crystal; space group; theory; result
Os4Er3Ge13; Pm-3n, No. 223; r2SCAN; "mean Bader basin volume (Er) 15.5 Å³; mean Bader basin volume (Os) 20.4 Å³; mean Bader basin volume (Ge) 18.1 Å³"
Cr6AlSi; Pm-3; r2SCAN; "mean Bader basin volume (Cr) 12.3 Å³; mean Bader basin volume (Al) 9.6 Å³; mean Bader basin volume (Si) 15.7 Å³"
Ga2Zn4Hf3; C2/m, No. 12; r2SCAN; "mean Bader basin volume (Hf) 15.5 Å³; mean Bader basin volume (Zn) 16.2 Å³; mean Bader basin volume (Ga) 18.7 Å³"
PrCoC6N6; P6_3/mmc, No. 194; r2SCAN; "mean Bader basin volume (Pr) 19.4 Å³; mean Bader basin volume (Co) 7.7 Å³; mean Bader basin volume (C) 10.4 Å³; mean Bader basin volume (N) 22.3 Å³"